* trigonal CsSrYBr6 (P-31c, no. 163): r²SCAN+rVV10 modulus of the bromine nuclear quadrupole coupling e²Qq/h 55.4 MHz, highest NQR transition frequency for Br 29.5 MHz
* tetragonal FeNiRh2 (I4/mmm, no. 139): r2SCAN Bader volume averaged over Fe sites 9.9 Å³, Bader volume averaged over Ni sites 10.6 Å³, Bader volume averaged over Rh sites 15.2 Å³
* monoclinic Zr4PS5 (C2/m, no. 12): r2SCAN real permittivity ε′ at 633 nm 4.8, imaginary relative permittivity (2nk) at 633 nm 9.2
* orthorhombic Pt14CuGe (Cmmm, no. 65): r2SCAN L* (CIELAB colour) 88, a* 0.00, b* 6, CIELAB chroma C* 6